Simulation summary

According to r2SCAN+rVV10, a Si atom (in Cl4Si2; bonded to 3 Cl and Si) of reacted Si2Cl6 (split into Cl4Si2 (on O) and 2 × Cl (on Hf)) on hydroxylated m-HfO₂(1̄11) surface with terminal OH, bridging OH and H₂O coverages of 2.3, 2.3 and 2.3 nm⁻² (adsorbate coverage of 0.76 per nm²) (remark: other products may be lower) has a minimum Si–Cl bond length of 2.04 Å, a distance from Si to its farthest bonded Cl neighbor of 2.08 Å, a r(Si-Si) of 2.37 Å and a z − z(top heavy atom of the adsorbate-free surface) of 1.7 Å.